DFT results

ScAuZnAl (F-43m), (110) surface, 9.1 Å film; PET-MAD-S 1.6 (machine-learned potential); E_surf 1.06 J/m²
HfZrRuCo (F-43m), (110) surface, 4.5 Å film; PET-OMat-S (machine-learned potential); E_surf 1.65 J/m²
IrB2(100) surface (Pmmn, no. 59), 4.7 Å film; PET-OMat-S (machine-learned potential); E_surf 1.95 J/m²
TaIr (Pmma), (001) surface, 9.6 Å film; HSE12s (remark: doubtful: it includes the strain energy of another functional's geometry); E_surf 2.49 J/m²